DFT results

The band of the skeletal bend at CH bonded to two C and O (mixed with the skeletal bend at Hf bonded to five O; rock of CH3 bonded to C; the higher in wavenumber of 2 such; 4 modes per cell) at the reacting site after the step O-H* + Hf(OiPr)4 → O-Hf(OiPr)3* + iPrOH on (101)-oriented alpha-cristobalite SiO$_{2}$ with 4.9 Q3 Si-OH surface sites per nm² (A$_{cell}$ = 1.6 nm²) was studied in DFT-PBEsol (remark: such values missed their lab check in r2SCAN+rVV10; another conformer than in r2SCAN+rVV10; the product may have lower forms), where its ω$_{harm}$ (intensity-weighted mean) equals 441 1/cm.